InGaZnO4 quenched into the amorphous state at 270 K ps⁻¹, O atom (of a hydroxyl; neighbours In at 2.15 Å (which has 5 O), In at 2.19 Å (6 O); H at 0.972 Å; 0.97 Å from the defect) at interstitial H (charge +1; as a hydroxyl; nearest metals Zn at 2.6 Å, In at 2.6 Å, In at 2.7 Å, Ga at 3.4 Å and Ga at 3.4 Å)
functional: r2SCAN ΔSCF
remark: a learned potential made the glass; without the cell's charged background, about 0.2 eV higher per unit of positive charge
EB(O 1s) − ⟨EB(O 1s, defect-free film)⟩: 1.73 eV